DFT results

Q: What does PBEsol ΔSCF on HSE06 geometries give for a Si atom (bonded to 1 H at 1.50 Å, 2 Si at 2.34 to 2.35 Å and 1 Ge at 2.40 Å; bonded to the added H; 1.5 Å into the Si0.75Ge0.25 from the Si0.75Ge0.25/SiO2 interface at the channel's upper face) at a Si vacancy with added 3 H (charge -1; 3.2 Å into the Si0.75Ge0.25 from the Si0.75Ge0.25/SiO2 interface at the channel's upper face) in a stack of HfO2/SiO2 bilayer on (001)-oriented Si0.75Ge0.25 epitaxially strained to the Si lattice (remark: atoms' shifts narrowly missed their lab check; one small model of the interface; the alloy is an ordered stand-in; the frozen core made Si's shifts 12% too large in test molecules)?
A: The XPS binding-energy shift of Si 2p from the same atom's defect-free value is -0.45 eV, the initial-state term of ΔEB(Si 2p) relative to the same atom in the defect-free model is -0.62 eV and the Si 2p ΔBE, final-state part (with defect minus without, same atom) is 0.17 eV.

Q: What does HSE06 ΔSCF give for a Si atom (bonded to 3 O at 1.62 to 1.68 Å and 1 Si at 2.48 Å; 1.3 Å from the defect's centre; 3.9 Å into the amorphous SiO2 from the interface) at an O vacancy (charge 0; 5.1 Å into the amorphous SiO2 from the interface) in a stack of SiO2/Si3N4 (remark: atoms' shifts narrowly missed their lab check; one small model of the interface; the frozen core made Si's shifts 12% too large in test molecules; includes this model's interface dipole)?
A: The Si 2p core-level shift with respect to the mean binding energy in the interior of a-Si3N4 without the defect is 1.00 eV.

Q: What does PBEsol ΔSCF on HSE06 geometries give for a Si atom (bonded to 3 O at 1.59 Å and 1 H at 1.64 Å; bonded to the added H; 5.7 Å into the amorphous SiO2 from the interface) at an O vacancy with added H (charge +1; 5.7 Å into the amorphous SiO2 from the interface) in a stack of SiO2 on InGaZnO4 (both amorphous, model 2) (remark: atoms' shifts narrowly missed their lab check; one small model of the interface; a final state kept from drawing electrons into an empty level; the frozen core made Si's shifts 12% too large in test molecules)?
A: The Si 2p core-level shift with respect to the mean binding energy in the interior of a-SiO2 without the defect is 1.67 eV, the initial-state contribution to the Si 2p core-level shift relative to the mean line position inside defect-free amorphous SiO2 is 1.99 eV and the screening contribution to the Si 2p binding-energy shift with respect to the average inside the a-SiO2 without the defect is -0.32 eV.

Q: What does PBEsol ΔSCF on r2SCAN geometries give for a Te_Si-Bi_Si pair in c-silicon (charge +1, atom: Si with 3 Si at 2.34 to 2.36 Å and 1 Te at 2.56 Å, 2.6 Å from the defect) (remark: such values missed their lab check; one k-point can split like atoms by about 0.3 eV; the frozen core may make Si's shifts 10 to 20% too large)?
A: The Si 2p binding energy shift with respect to the pristine bulk is 0.66 eV.

Q: What does PBEsol ΔSCF on r2SCAN geometries give for Cu_Si in 4H-silicon carbide (space group P63mc, #186) (4H polytype, charge -3, on the Si site with 4 C at 1.89 to 1.90 Å, atom: Si with 4 C at 1.80 to 1.91 Å, 3.0 Å from the defect) (remark: such values missed their lab check; the frozen core may make Si's shifts 10 to 20% too large)?
A: The Si 2p XPS chemical shift vs. the equivalent site in the defect-free crystal is -1.41 eV and the Si 2p binding energy minus its site-averaged value in the defect-free lattice is -1.39 eV.

Task: estimate the PBEsol ΔSCF on HSE06 geometries result for a Si atom (bonded to 4 O at 1.60 to 1.65 Å; 4.8 Å from the defect's centre; 3.0 Å into the amorphous SiO2 from the interface) at interstitial H (charge +1; 4.8 Å into the amorphous SiO2 from the interface) in a stack of SiO2/strained-Si0.75Ge0.25(001) (in-plane lattice constant of Si) (remark: atoms' shifts narrowly missed their lab check; one small model of the interface; the alloy is an ordered stand-in; the frozen core made Si's shifts 12% too large in test molecules).
Answer: XPS binding-energy shift of Si 2p from the same atom's defect-free value 0.62 eV, initial-state term of ΔEB(Si 2p) relative to the same atom in the defect-free model 0.64 eV and Si 2p ΔBE, final-state part (with defect minus without, same atom) -0.02 eV

Q: What does HSE06 ΔSCF give for a Si atom (bonded to 2 O at 1.74 to 1.96 Å, 2 C at 1.93 to 1.99 Å and 1 Si at 2.38 Å; 1.7 Å from the defect's centre; 0.5 Å into the 4H-SiC from the interface) at a C vacancy (charge 0; 0.8 Å into the 4H-SiC from the interface) in a stack of SiO2 on 4H-SiC(11-20) (remark: atoms' shifts narrowly missed their lab check; one small model of the interface; atoms move off their sites; the frozen core made Si's shifts 12% too large in test molecules)?
A: The XPS binding-energy shift of Si 2p from the same atom's defect-free value is 0.48 eV.

Q: What does HSE06 ΔSCF on r2SCAN geometries give for Si on Al's site next to Si on Al's site in wurtzite AlN (space group P63mc) (charge 0, atom: Si with 3 N at 1.79 to 1.80 Å and 2 Al at 2.40 to 2.41 Å, part of the defect) (remark: such values missed their lab check; the frozen core may make Si's shifts 10 to 20% too large)?
A: The Si 2p XPS chemical shift vs. Si on the Al site (q = +1) is -2.43 eV.

Q: What does PBEsol ΔSCF on HSE06 geometries give for a Si atom (bonded to 1 N at 1.78 Å and 3 Si at 2.36 to 2.55 Å; 2.5 Å from the defect's centre; 1.5 Å into the Si from the interface) at a Si vacancy (charge -1; spin moment 1 μB; 3.8 Å into the Si from the interface) in a stack of Si3N4 film on the Si(001) substrate (remark: atoms' shifts narrowly missed their lab check; one small model of the interface; the mean of any spin-split line; atoms move off their sites; the frozen core made Si's shifts 12% too large in test molecules)?
A: The Si 2p CLS vs. the average BE inside defect-free Si is 0.15 eV.

Task: estimate the r2SCAN ΔSCF on HSE06 geometries result for a Si atom (bonded to 4 O at 1.58 to 1.67 Å; 2.8 Å from the defect's centre; 1.8 Å into the amorphous SiO2 from the interface) at an N vacancy with added 2 H (charge +3; 0.3 Å into the amorphous SiO2 from the interface) in a stack of SiO2/GaN(1-100) stack (remark: atoms' shifts narrowly missed their lab check; one small model of the interface; atoms move off their sites; the passivant doesn't stay bonded at the defect; a lower structure may be missing; the frozen core made Si's shifts 12% too large in test molecules).
Answer: XPS binding-energy shift of Si 2p from the same atom's defect-free value 1.69 eV

Q: What does HSE06 ΔSCF give for a Si atom (bonded to 1 H at 1.52 Å, 1 O at 1.65 Å and 2 Si at 2.33 to 2.34 Å; bonded to the added H; 1.3 Å into the Si from the interface) at a regular Si-Si bond with added H and OH (charge 0; 1.0 Å into the Si from the interface) in a stack of nitrided SiO2/Si(001) (remark: atoms' shifts narrowly missed their lab check; one small model of the interface; the frozen core made Si's shifts 12% too large in test molecules)?
A: The XPS binding-energy shift of Si 2p from the same atom's defect-free value is 0.12 eV.

Q: What does r2SCAN ΔSCF on HSE06 geometries give for a Si atom (bonded to 4 O at 1.57 to 1.88 Å; 1.7 Å from the defect's centre; 3.8 Å into the amorphous SiO2 from the interface) at an O vacancy (charge +2; 4.6 Å into the amorphous SiO2 from the interface) in a stack of monoclinic HfO2(001) on amorphous SiO2 (remark: atoms' shifts narrowly missed their lab check; one small model of the interface; the frozen core made Si's shifts 12% too large in test molecules; not converged with the cell's size)?
A: The Si 2p core-level shift with respect to the mean binding energy in the interior of a-SiO2 without the defect is 2.18 eV.

Task: estimate the r2SCAN ΔSCF on HSE06 geometries result for a Si atom (bonded to 1 O at 1.60 Å, 2 N at 1.72 to 1.76 Å and 1 Si at 2.59 Å; 1.4 Å from the defect's centre; 1.6 Å into the amorphous Si2N2O from the interface) at an O vacancy (charge 0; 2.8 Å into the amorphous Si2N2O from the interface) in a stack of Si2N2O film on the Si(001) substrate (remark: atoms' shifts narrowly missed their lab check; one small model of the interface; the frozen core made Si's shifts 12% too large in test molecules; includes this model's interface dipole).
Answer: Si 2p CLS vs. the average BE inside defect-free Si 2.45 eV

Q: What does PBEsol ΔSCF on HSE06 geometries give for a Si atom (bonded to 4 O at 1.61 to 1.64 Å; bonded to the added O; 2.6 Å into the amorphous SiO2 from the Si/SiO2 interface at the channel's upper face) at interstitial O (charge 0; 1.4 Å into the amorphous SiO2 from the Si/SiO2 interface at the channel's upper face) in a stack of HfO2 on SiO2/Si(001) (remark: atoms' shifts narrowly missed their lab check; one small model of the interface; atoms move off their sites; the frozen core made Si's shifts 12% too large in test molecules; includes this model's interface dipole)?
A: The Si 2p CLS vs. the average BE inside defect-free Si is 3.71 eV, the initial-state part of ΔEB(Si 2p) w.r.t. the mean EB of interior sites in the Si with the defect absent is 1.66 eV and the final-state contribution to the Si 2p core-level shift relative to the mean line inside defect-free Si is 2.05 eV.

Task: estimate the HSE06 ΔSCF result for a Si atom (bonded to 1 B at 2.08 Å and 3 Si at 2.32 to 2.37 Å; bonded to the added B; 1.9 Å into the Si from the interface) at a Si dangling bond (backed by two Si and one O) with B in place of the Si (charge 0; 0.9 Å into the Si from the interface) in a stack of HfO2 film on the Si(001) substrate (remark: atoms' shifts narrowly missed their lab check; one small model of the interface; the frozen core made Si's shifts 12% too large in test molecules).
Answer: Si 2p CLS vs. the average BE inside defect-free Si -0.17 eV